## a bilayer of H-MoSTe (S-Mo-Te from the bottom) in AbA CaC stacking, sites lettered from the bottom, anions in capitals
HSE06-D3(BJ) on r2SCAN+rVV10 geometries results
remark: not checked against measurements; rough, as the gap is nearly or fully closed; sensitive to the layer spacing, which this method didn't relax
energy relative to AbA BcB stacking: 28.33 meV per unit cell

## a bilayer of H-MoSeTe (Se-Mo-Te from the bottom) with its upper layer shifted 5/6 of the cell's long diagonal from AbA AbA stacking, sites lettered from the bottom, anions in capitals, AbA BcB is at 1/3
r2SCAN+rVV10 results
remark: not checked against measurements
energy relative to AbA BcB stacking: 53.08 meV per unit cell
interlayer spacing between the facing atomic planes: 3.769 Å
electrostatic potential step (vacuum above minus below): 1450.1 mV

## a bilayer of H-WSeTe (Se-W-Te from the bottom) with its upper layer shifted 5/12 of the cell's long diagonal from AbA AbA stacking, sites lettered from the bottom, anions in capitals, AbA BcB is at 1/3
r2SCAN+rVV10 results
remark: not checked against measurements
energy relative to AbA BcB stacking: 10.29 meV per unit cell
interlayer spacing between the facing atomic planes: 3.476 Å
electrostatic potential step (vacuum above minus below): 1362.8 mV